First-principles data

cubic Ni5S8 (F-43m, no. 216) by DFT (r2SCAN) -> computed band-gap energy 0.0 eV
monoclinic NpCu2Tl2S4 (C2/m, no. 12) by hybrid DFT (HSE06) -> computed band-gap energy 1.4 eV